Calculated properties

cubic GaPtCoSc in No. 216 by DFT (r2SCAN) → total magnetic moment per atom 0.00 μ_B/atom
monoclinic Pu₄LiO₁₂ in No. 12 by DFT (r2SCAN) → total magnetic moment per atom 0.53 μ_B/atom
tetragonal PtRhMnHf in No. 119 by DFT (r2SCAN) → total magnetic moment per atom 1.19 μ_B/atom
orthorhombic Pu₂K₂Br₇ in No. 65 by r²SCAN+rVV10 → total magnetic moment per atom 1.00 μ_B/atom
MnNi4Rh in C2/m by DFT (r2SCAN) → total magnetic moment per atom 1.22 μ_B/atom
tetragonal Pu₂PdN₂ in No. 139 by DFT (r2SCAN) → total magnetic moment per atom 0.00 μ_B/atom
orthorhombic Re₂Eu₂O₇ in No. 46 by DFT (r2SCAN) → total magnetic moment per atom 0.00 μ_B/atom
monoclinic NpGaRb₂Br₆ in No. 14 by r²SCAN+U → total magnetic moment per atom 0.40 μ_B/atom
AgCu3Pd4O12 in Im-3 by r²SCAN+U → total magnetic moment per atom 0.00 μ_B/atom
cubic Ru₄Gd₃Ge₁₃ in No. 223 by DFT (r2SCAN) → total magnetic moment per atom 0.35 μ_B/atom
LaAg2F8 in I422 by DFT (r2SCAN) → total magnetic moment per atom 0.09 μ_B/atom
tetragonal In₂ScLa₉ in No. 123 by DFT (r2SCAN) → total magnetic moment per atom 0.00 μ_B/atom
Ni5SbP in P4/mmm by DFT (r2SCAN) → total magnetic moment per atom 0.05 μ_B/atom
cubic Co₃Ac₄NaO₁₂ in No. 204 by r²SCAN+U → total magnetic moment per atom 0.20 μ_B/atom
VCoRu2 in P4/mmm by DFT (r2SCAN) → total magnetic moment per atom 0.00 μ_B/atom
monoclinic Pd₂Ni₅Fe₄ in No. 12 by DFT (r2SCAN) → total magnetic moment per atom 1.46 μ_B/atom
cubic InIrNiMg in No. 216 by DFT (r2SCAN) → total magnetic moment per atom 0.00 μ_B/atom
tetragonal Bi₃Sr₄Ba₂F₂ in No. 139 by r²SCAN+rVV10 → total magnetic moment per atom 0.06 μ_B/atom
rhombohedral NpCsGe₂Br₈ in No. 148 by r²SCAN+rVV10 → total magnetic moment per atom 0.33 μ_B/atom
tetragonal NiFe₂P in No. 82 by DFT (r2SCAN) → total magnetic moment per atom 1.20 μ_B/atom
Fr2NpCl6 in P-3m1 by r²SCAN+rVV10 → total magnetic moment per atom 0.00 μ_B/atom
triclinic FeMgP₂O₇ in No. 2 by r²SCAN+U → total magnetic moment per atom 0.00 μ_B/atom
tetragonal Pt₃IrSr₂As₄ in No. 115 by DFT (r2SCAN) → total magnetic moment per atom 0.05 μ_B/atom
cubic Fe₂Zr₄N in No. 227 by DFT (r2SCAN) → total magnetic moment per atom 0.00 μ_B/atom
monoclinic RbAmC₂O₆ in No. 15 by DFT (r2SCAN) → total magnetic moment per atom 0.60 μ_B/atom
monoclinic PaNa₂Te₃ in No. 12 by r²SCAN+rVV10 → total magnetic moment per atom 0.00 μ_B/atom
tetragonal MnRb₂I₂Cl₄ in No. 139 by r²SCAN+U+rVV10 → total magnetic moment per atom 0.33 μ_B/atom
monoclinic CuRa₂TeO₆ in No. 12 by r²SCAN+U → total magnetic moment per atom 0.00 μ_B/atom
monoclinic Ac₂CeTl₃Se₆ in No. 12 by r²SCAN+rVV10 → total magnetic moment per atom 0.08 μ_B/atom
YCoCuSi2 in I-4m2 by DFT (r2SCAN) → total magnetic moment per atom 0.29 μ_B/atom
Rb2MnPo2S6 in P63/mcm by r²SCAN+rVV10 → total magnetic moment per atom 0.45 μ_B/atom
trigonal IrRuKO₆ in No. 149 by DFT (r2SCAN) → total magnetic moment per atom 0.00 μ_B/atom